(101) surface of α-cristobalite SiO2 with 4.9 Q³ silanols/nm², band of the O-H stretch of hydrogen-bonded OH bonded to Si (one mode per cell) at the reacting site before the step O-Ru(C5H5)* + H2O → O-Ru(OH)* + CpH (earlier: RuCp2 binds at O-H and loses Cp as CpH), 1.6 nm² cell | r2SCAN+rVV10 (remark: such values missed their lab check in r2SCAN+rVV10; rough for a hydrogen-bonded group) | anharmonic wavenumber (Morse estimate) 3308 cm-1